First-principles data

tetragonal ordered Hf0.5Zr0.5C (P4/mmm) | DFT-r2SCAN | bulk modulus B 241 GPa
orthorhombic MoFe2B4 (Immm), uniaxial [001] strain of -0.75% | LAK (remark: doubtful: the cells may be in different spin or electronic states, so their differences needn't come from the stated change) | DOS near E_F (about ±0.2 eV) 0.430 states/eV per atom | spin polarisation of the electronic states near the Fermi level -13.10 % | maximum local spin moment 1.632 Bohr magnetons